Simulation summary

ZrGe5N8 (I-4), neutral Ge vacancy (site 2 of 2), 28-atom cell by B3LYP (remark: doubtful: the cell, or its vacuum, may be too small for this result) -> calculated widest gap near the Fermi level 2.195 eV, calculated gap between filled and empty levels 2.195 eV, net spin moment of the cell 2 μB, largest spin moment on one atom 0.561 μB
Li4NpO5 (I4/m), Li_i^0, 30-atom cell, chemical potentials of the pure elements by GGA-PBEsol -> formation energy -0.51 eV
Co3Ag2Cu2(11-20) surface (R3m), d_slab = 5.2 Å by r²SCAN -> work function 4.27 eV
Mg2Cd3S3Se2 (Imm2) by HISS -> calculated smallest direct gap 2.739 eV